Simulation summary

When the elementary step cyclo[CH(O)CHCHCHCHCH]* → cyclo[CCHCH(O)CHCHCH]* + H* on the Mo(321) surface is calculated with harmonic transition-state theory on r2SCAN+rVV10//rev-vdW-DF2 (remark: the same calculation in rev-vdW-DF2 missed its lab check on barriers), the log10 of the forward rate constant in s⁻¹ at 200 °C is 1.7, the log10 of the forward rate constant in s⁻¹ at 300 °C is 3.6, the log10 of the forward rate constant in s⁻¹ at 400 °C is 5.0 and the log10 of the reverse reaction rate per site in s⁻¹ at unit coverages and 300 °C is 1.3.
We ran harmonic transition-state theory on rev-vdW-DF2 on conversion of the ring substituent CH(CH₃)₂ to C(CH₃)₂ in adsorbed cyclo[C(CH(CH₃)₂)CHCHC(CH₂)CHCH] by O*, with formation of OH*, on Ru(0001) (remark: this method missed its lab check on barriers) and found that its common logarithm of the rate constant of the forward reaction in s⁻¹ per site, at 200 °C and unit coverages is -3.2, its common logarithm of the rate constant of the forward reaction in s⁻¹ per site, at 300 °C and unit coverages is -0.3, its common logarithm of the rate constant of the forward reaction in s⁻¹ per site, at 400 °C and unit coverages is 1.7 and its log10 of the reverse reaction rate per site in s⁻¹ at unit coverages and 300 °C is 3.4.